Calculated properties

| crystal | symmetry | functional | result |
|---|---|---|---|
| ScY3Mg2 | P4/mmm | LDA | density of states within about 0.2 eV of the Fermi level 1.366 states/eV per atom |
| AlIn5P4As2 | P3m1 | PBEsol | energy of formation -0.1 eV/atom |
| Y2InSc3N6 | P3m1 | HSE06 | theoretical band gap 1.4 eV |
| GaFeCo2 | P4/mmm | TM | density of states within about 0.2 eV of the Fermi level 0.349 states/eV per atom; mean Fermi velocity 4.323 10⁵ m/s; spin polarisation near the Fermi level 36.65 %; largest spin moment on one atom 2.766 μB |